DFT results

Calculations on InNi2Cu2Y [P-4m2] with r2SCAN yield a mean density of states in a window of roughly ±0.4 eV centred on EF of 0.631 states/eV per atom.
Calculations on VNb15 [Cmmm] (under +4.5% shear between [001] and [100]) with PET-OMat-S (machine-learned potential) yield an E_strain of 0.459 meV per atom and a σ_shear of 0.357 GPa.
With HSE06, we obtain for Li2CdSiSe3Te [Cm] a mass per unit volume of 4.239 g/cm³, an average distance from each atom to its closest neighbor of 2.420 Å, a cell length a of 8.378 Å, a unit-cell parameter b of 8.220 Å, a c-axis length of 7.165 Å and a β (conventional cell) of 124.5 °.
Calculations on monoclinic lanthanum orthoniobate (under +2.25% shear between [100] and [010]) with HSE06 yield an average distance from each atom to its closest neighbor of 1.960 Å, a shortest center-to-vertex distance in the Nb coordination polyhedron of 1.839 Å and a maximum first-shell bond length around niobium of 1.895 Å.
With BEEF-vdW, we obtain for ordered Hf0.75Zr0.25P [P3m1] a volume of 18.2 Å^3/atom.
With LDA, we obtain for CoCaF5 [C2/m] ((001) biaxial strain, ε = -3%) a total magnetic moment per atom of 0.00 μ_B/atom.
With r2SCAN, we obtain for ordered MgS0.5Se0.25Te0.25 [P-4m2] a bulk modulus K of 51 GPa.
Calculations on tin monotelluride [Pnma] (under +5.4% shear between [010] and [001]) with HSE06 yield a calculated Eg (direct) of 0.909 eV. Experiment gives unstrained SnTe (NaCl type, Fm-3m) a band gap of 0.18 eV (300 K).
Calculations on LaY2O4 [Cmcm] with SevenNet-0 (machine-learned potential) yield an arithmetic mean of the Voigt and Reuss shear moduli of 36.08 GPa, an E_Hill of 98.02 GPa, a Poisson's ratio νH in the Hill approximation of 0.358, a longitudinal acoustic velocity (polycrystalline average) of 5.244 km s⁻¹, a vt (polycrystal) of 2.463 km s⁻¹ and an elastic Debye temperature θD of 333.3 K.
Calculations on SnZrSSe3 [Cm] ((100) biaxial strain, ε = -0.8%) with r²SCAN+D3(BJ) yield a maximum first-shell bond length around tin of 2.768 Å and a lattice strain perpendicular to the (100) planes of 0.645 %.
Calculations on ferroelectric lithium metatantalate [R3c] with TASK (remark: doubtful) yield a directional harmonic mean hole mass ⟨1/mh*⟩⁻¹ of 3.476 m0.
With r2SCAN, we obtain for CuAu2Y3Mg3 [P-62m] ((11-20) biaxial strain, ε = +1.2%) a lattice strain perpendicular to the (11-20) planes of -1.278 %.